First-principles data

## amorphous In-Ga oxide (In:Ga = 1:5), O atom (bonded to 1 In and 2 Ga; 3.05 Å from the defect) at an O vacancy (charge 0; the missing O was bonded to 3 Ga; nearest metals Ga at 1.5 Å, Ga at 1.6 Å, Ga at 2.1 Å, Ga at 3.3 Å and Ga at 3.4 Å)
r²SCAN results
remark: not checked against measurements; a learned potential made the glass; with the core hole its sign may differ
initial-state O 1s binding-energy shift (relative to its element's mean in the defect-free film): -0.11 eV
initial-state O 1s binding-energy shift (relative to the same atom without the defect): -0.27 eV

## amorphous In-Ga-Zn-O (In:Ga:Zn = 1:1:4), O atom (bonded to 2 In and 2 Zn; 3.00 Å from the defect) (the lower in coupling of 2 such) at an O vacancy holding one H (charge +1; as H on metal; the missing O was bonded to 2 In and 2 Zn; nearest metals In at 1.9 Å, Zn at 2.0 Å, Zn at 2.2 Å, In at 3.0 Å and Ga at 3.0 Å)
HSE06 on r²SCAN geometries results
remark: such values missed their lab check; a learned potential made the glass
quadrupole coupling C_Q of ¹⁷O: -4.22 MHz

## bare rutile SnO2(110), band of the antisymmetric Sn-O stretch of O bonded to Hf and three Sn (the higher in wavenumber of 2 such; one mode per cell) at the reacting site after the step HfCl4 → HfCl3* + Cl*, 1.3 nm² cell
rev-vdW-DF2 results
remark: the product may have lower forms
mean length of the stretching bonds: 2.136 Å

## N-decorated O vacancy near the interface of amorphous Al$_2$O$_3$ on amorphous InGaZnO$_4$, 2.0 Å into the amorphous Al2O3 from interface 2
HISS results
remark: one site in one model; a lower structure may be missing; the passivant doesn't stay bonded at the defect; includes a wider rearrangement of the stack; an unsure charge correction; not checked against measurements
binding energy (positive if bound) relative to a free N atom (Fermi level at the VBM of amorphous InGaZnO4): 6.71 eV

## reaction Cu(dmap)2* → Cu(CH3N(CH3)CH2CH(CH2)O)(dmap)* + H* on Al-terminated θ-CuAl2(001), dmap: 1-dimethylamino-2-propoxide
RPBE//rev-vdW-DF2 results
remark: a bond is so stretched that an adsorbate may be little more than its pieces
activation barrier from the adsorbed reactant: 1.78 eV

## reaction Al(CH3)3* → Al(CH3)2* + CH3* on Al-terminated γ-TiAl(110) precovered with 17.5 Al per nm², 1.37 nm² cell
r²SCAN+rVV10//rev-vdW-DF2 results
remark: the same calculation in rev-vdW-DF2 missed its lab check on clean surfaces' barriers; an adsorbed state may be short-lived; the slab's lower magnetic state isn't used
activation barrier from the adsorbed reactant: 0.11 eV
reverse activation barrier from the separately adsorbed products: 0.08 eV

## non-crystalline In-Zn oxide of metal composition In:Zn = 1:5, O atom (bonded to 1 In and 3 Zn; 2.54 Å from the defect) at an O vacancy holding one H (charge -1; as H on metal; the missing O was bonded to 1 In and 3 Zn; nearest metals Zn at 1.7 Å, Zn at 1.9 Å, In at 2.1 Å, Zn at 2.6 Å and Zn at 2.9 Å)
LAK on r²SCAN geometries results
remark: such values missed their lab check; a learned potential made the glass; it may ionize in a larger cell; metals trap two of the electrons, and in HSE06 such forms are almost never as stable as charge +1
quadrupole coupling C_Q of ¹⁷O: 2.20 MHz

## 2H-molybdenum disulfide [P6$_3$/mmc, no. 194], N$_{S}$–Ta$_{Mo}$ pair, 2H polytype, at the measured lattice, charge 0, atom: Ta with 1 N at 2.02 Å and 5 S at 2.45 to 2.49 Å, part of the defect
r²SCAN results
Bader charge of Ta (ground state): 1.88 e

## In$_2$O$_3$ in the amorphous state, O atom (neighbours In at 2.07 Å (which has 5 O), In at 2.12 Å (6 O), In at 2.15 Å (6 O); 2.21 Å from the defect) at an O vacancy (charge +2; the missing O was bonded to 3 In; nearest metals In at 2.0 Å, In at 2.1 Å, In at 2.2 Å, In at 3.4 Å and In at 3.6 Å)
LAK on r²SCAN geometries results
remark: such values missed their lab check; a learned potential made the glass
quadrupole coupling C_Q of ¹⁷O: 4.73 MHz
field-gradient asymmetry η: 0.50

## pristine m-HfO$_2$(-111) surface, band of the antisymmetric N-C stretch of CH3 bonded to N (mixed with the rock of CH3 bonded to N; the lower in wavenumber of 2 such; one mode per cell) at the reacting site after the step SiMe2(NMe2)2 → SiMe2(NMe2)* + NMe2*, 1.3 nm² cell
rev-vdW-DF2 results
remark: not checked against measurements; the product may have lower forms
infrared intensity (per cell, field normal to the surface): 0.0 km/mol

## InGaZnO$_4$:W (R3m) at a doping concentration of 7.7×10²⁰ cm⁻³ (6.25% of Ga replaced), crystal with Ga and Zn in separate layers, periodic array of neutral dopants, at the undoped r2SCAN lattice, site symmetry 3m, no spin-orbit coupling
LAK on r²SCAN geometries results
remark: the same calculation in HSE06 missed its lab check; another form is close in energy, and other methods may prefer it
optical effective mass along c (undoped host with as many electrons in rigid bands): 0.400 m_e
optical effective mass perpendicular to c (undoped host with as many electrons in rigid bands): 0.391 m_e

## clean gold (111) surface, ordered monolayer of the carboxylic acid C7H6O2 (R-COOH → RCOO* + ½ H2, R = phenyl), 4.58 molecules per nm², 2 per cell
optB88-vdW on rev-vdW-DF2 geometries results
remark: not checked against measurements; without the herringbone reconstruction
reaction energy per molecule (from the uncoated surface and the gas, negative if favourable): -0.31 eV

## adlayer of EtCp on Ir(100), 1.19 nm² cell
r²SCAN+rVV10//rev-vdW-DF2 results
remark: not checked against measurements; a forced packing, past saturation
mean formation energy per adsorbate (4.2 per nm², against CH4(g) and H2(g)): 6.21 eV

## oxygen vacancy with F added, close to the interface between Al$_2$O$_3$ and Ga-terminated GaAs(001), 0.1 Å into the amorphous Al2O3 from interface 1, the upper cation-terminated (001) face of GaAs against Al2O3
HSE06 results
remark: one site in one model
net spin moment (charge state -1): 0.00 μB
length of the F atom's shortest bond, to Al (charge state -1): 1.729 Å
intrinsic atomic orbital (IAO) charge of the F atom (charge state -1): -0.50 e

## CH$_3$CH$_2$CH$_2$CH$_3$ surface species on a Ni$_2$Al$_3$(10-11) slab with aluminum termination
rev-vdW-DF2 results
remark: this method missed its lab check on binding energies
harmonic free energy of adsorption at 10 Pa (200 °C): 0.69 eV
harmonic free energy of adsorption at 10 Pa (300 °C): 0.91 eV
harmonic free energy of adsorption at 10 Pa (400 °C): 1.12 eV

## pristine Ru(0001), band of the W-Cl stretch of Cl bonded to Ru and W (one mode per cell) at the reacting site after the step WCl4* → WCl3* + Cl* (earlier: WCl5 dissociates at its bond to Cl), 1.0 nm² cell
r²SCAN+rVV10 results
remark: the product may have lower forms
mean length of the stretching bonds: 2.334 Å
Cartesian force constant between the bond's two atoms (along the bond): 8.8 eV/Å²

## monoclinic ZrO2 [P21/c], Ti on Zr's site next to interstitial O, charge -1, spin 1/2, about C1 symmetry, nucleus: Ti with 7 O at 1.84 to 2.61 Å, part of the defect, 3.64 Å from the atom with the most spin
r²SCAN on HSE06 geometries results
remark: this charge is never the stable one
net spin on the atom (in its Voronoi cell): -0.001 electrons

## clean GaN(10-10) surface, etch step F2(g) → 2 F (each on 1 Ga) (F2 breaking its F-F bond), 0.99 nm² cell
r²SCAN+rVV10 results
remark: not checked against measurements
reaction energy (from the separated reactants to the product): -5.91 eV

## reaction Ni(tmeda)Cl2* → Ni(tmeda)Cl* + Cl* on Al/Ni-terminated NiAl(110) precovered with 7.3 CH3 per nm², 1.64 nm² cell, tmeda: tetramethylethylenediamine
rev-vdW-DF2 results
remark: this method missed its lab check on clean surfaces' barriers; any barrier to entering the layer is left out; only an estimate, as no saddle converged
energy of the transition state relative to the gas-phase reactant: -0.51 eV

## interstitial H in amorphous InGaZnO4, mean over samples
HSE06 + transition-state theory with r²SCAN prefactors results
remark: a learned potential made the glass; the activation energy is too high, to judge by measurements
log10 of the defect's diffusivity in cm²/s (charge +1, at 100 °C): -18.3
log10 of the defect's diffusivity in cm²/s (charge +1, at 200 °C): -14.8

## OH/H-terminated AlN(10-10) (one OH on each top-layer Al, one H on each top-layer N), Al atom (bonded to 2 C and Cl, and to O of the surface) of intact adsorbed AlMe2Cl, coverage 1.08 per nm²
PBEsol ΔSCF on r²SCAN+rVV10 geometries results
remark: its lab check passed, but had no case like this; the surface is metastable, as it has a lower form; its calibration, in a metal, may not carry over
core-level Al 2p3/2 binding energy (from the vacuum level of the adsorbate-free surface, calibrated to one measured line): 77.78 eV

## germanium [Fd-3m, no. 227], interstitial helium atom at a 90° Shockley partial dislocation, Burgers vector 1/6⟨112⟩, line along ⟨110⟩, glide plane (111), core structure: glide set, with the single-period reconstruction, one defect per 16.1 Å of line
r²SCAN results
remark: this method missed its lab check in Si; the clean core has a lower form, which was corrected for
binding energy to the dislocation (positive if they attract, Fermi level 0.02 eV above the valence band): 0.32 eV
binding energy to the dislocation (positive if they attract, Fermi level 0.25 eV above the valence band): 0.32 eV

## aluminum arsenide [F-43m, no. 216], Al-site Mg at the 30° As-core Shockley partial, Burgers vector 1/6⟨112⟩, line along ⟨110⟩, glide plane (111), core structure: glide set, with its core atoms paired along the line, one defect per 16.1 Å of line
dielectric-dependent r²SCAN hybrid on r²SCAN geometries results
remark: the same calculation in r2SCAN missed its lab check in Si; includes the potential of a charged line, which depends on the cell
binding energy to the dislocation (positive if they attract, charge -1): 0.58 eV

## Hf on Mo's site in a stack of monoclinic HfO2(010) between Mo(110) electrodes with 5.6 more O per nm², in the electrode's outer plane at interface 1, at a site bonded to 9 Mo + 2 O, 9.4×10¹³ per cm²
r²SCAN results
remark: one site in one model; not checked against measurements
formation energy at the electrode's Fermi level (against hcp Hf and bcc Mo): -1.85 eV

## OH-terminated Si(111) (one OH per top Si) with 2.6 OH per nm² replaced by F, removal of one surface atom as SiF(g), 1.15 nm² cell
HSE06//r²SCAN+rVV10 results
remark: not checked against measurements; an upper bound
removal energy (at the easiest site found, with any ligands taken from the surface): 6.09 eV

## pristine Rh(111), band of the symmetric Rh-F stretch of F bonded to three Rh (one mode per cell) at the reacting site before the step F* + H* → HF (earlier: HF dissociates at a bond to H), 1.0 nm² cell
r²SCAN+rVV10 results
mean length of the stretching bonds: 2.223 Å
Cartesian force constant between the bond's two atoms (along the bond): 2.6 eV/Å²

## ferroelectric o-phase (Pca21) Hf$_{0.5}$Zr$_{0.5}$O$_2$ (111) layer between two grounded Ru (0001) contacts, 6 cation planes thick, ordered alloy, hcp Ru strained to fit the film, abrupt single-domain model, polarization counted from cubic fluorite, with Sr in place of all the outermost cations and 1 O removed for each outermost cation at its top interface, polarized away from the top interface, polarity named as it started, at the interface that the polarization points toward
r²SCAN+rVV10 results
remark: not checked against measurements; the film didn't stay uniform, so its phase and any polarization are only the starting ones
areal density of contacts from the film's Hf to the electrode's Ru: 13.3 per nm²
shortest length of contacts from the film's Hf to the electrode's Ru: 3.02 Å
mean length of contacts from the film's Hf to the electrode's Ru: 3.33 Å

## RuAl [Pm-3m], Ru migration by the vacancy mechanism, self-diffusion
PBEsol on r²SCAN geometries results
remark: not checked against measurements; activation energies built on it missed their lab check
migration barrier (in all three dimensions): 2.30 eV

## non-crystalline Ga-Zn oxide of metal composition Ga:Zn = 2:1, O atom (of a hydroxyl; neighbours Ga at 1.86 Å (which has 4 O), Ga at 2.00 Å (5 O); H at 0.979 Å; 0.98 Å from the defect) at interstitial H (charge -1; as a hydroxyl; nearest metals Ga at 2.4 Å, Ga at 2.6 Å, Ga at 2.9 Å, Zn at 3.0 Å and Ga at 3.1 Å)
LAK on r²SCAN geometries results
remark: such values missed their lab check; a learned potential made the glass; metals trap two of the electrons
quadrupole coupling C_Q of ¹⁷O: 7.40 MHz
field-gradient asymmetry η: 0.73

## Si dangling bond (backed by three Si) with added NH2 near the interface of SiO2 on Si0.75Ge0.25(001) strained to Si, 0.8 Å into the Si0.75Ge0.25 from interface 2
r²SCAN results
remark: one site in one model; the site was built around H, so may be tight; a lower structure may be missing; its depth differs with its charge; not checked against measurements
passivation reaction energy (negative if exothermic) exchanging atoms with N2 molecules and H2 molecules (Fermi level at mid-gap of Si0.75Ge0.25): -2.00 eV
passivation reaction energy (negative if exothermic) from NH3, releasing 1/2 H2 (Fermi level at mid-gap of Si0.75Ge0.25): -1.01 eV

## gaseous NbF4(OtBu), name: (tert-butoxo)tetrafluoroniobium
binary-encounter-Bethe (BEB) theory on G0W0 levels//ωB97X-D3(BJ) results
remark: not checked against measurements
total electron-impact ionization cross section at 200 eV: 17.7 Å²
total electron-impact ionization cross section at 500 eV: 11.1 Å²
total electron-impact ionization cross section at 1000 eV: 6.95 Å²

## first transition state in the aqueous cleavage of the B-N bond of B(NH2)(OH)-NHB(NH2)2 (a cluster model of boron nitride) by water, 3 further explicit waters, in pure water, associative path; at this point: B-O forms
ωB97M-V/SMD//B3LYP-D4 results
B-N Wiberg bond order (bond to the leaving group): 0.95
intrinsic atomic orbital charge on the central B: 0.81 e
intrinsic atomic orbital charge on the leaving N: -0.85 e
B-O Wiberg bond order (forming bond): 0.32